Calculated properties

| Compound | System | Method | ²⁷Al nuclear quadrupole coupling constant (NQCC) [MHz] | Nuclear quadrupole coupling asymmetry η | Site spin magnetisation (Voronoi-cell integration) [electrons] |
|---|---|---|---|---|---|
| α-Al2O3 | substitutional P on the Al site, charge -1, spin 1/2, about C3 symmetry, nucleus: Al with 6 O at 1.84 to 1.98 Å, 3.19 Å from the atom with the most spin, mean of 3 alike | HSE06 | -3.96 | 0.35 | 0.000 |